Calculated properties

α-Al2O3 (R-3c), Y on Al's site next to a vacancy of O, charge +1, spin 1/2, about C1 symmetry, nucleus: O with 4 Al at 1.87 to 1.96 Å, 3.29 Å from the atom with the most spin by r2SCAN on HSE06 geometries (remark: in a test radical the isotropic part was over 25% off the all-electron value) => isotropic ¹⁷O hyperfine coupling a -34.2 MHz, axial ¹⁷O hyperfine coupling b (A∥ = a + 2b) -6.46 MHz
monoclinic HfO2, substitutional lutetium impurity at the hafnium site adjacent to a substitutional tungsten impurity at the hafnium site, charge -1, spin 1, about C1 symmetry, nucleus: O with 2 Hf at 2.04 to 2.10 Å and 1 W at 2.07 Å, 2.07 Å from the atom with the most spin by PBEsol on HSE06 geometries => isotropic ¹⁷O hyperfine coupling a 3.06 MHz, axial ¹⁷O hyperfine coupling b (A∥ = a + 2b) -2.67 MHz, quadrupole coupling eQVzz/h of ¹⁷O -2.74 MHz, net spin on the atom (in its Voronoi cell) 0.089 electrons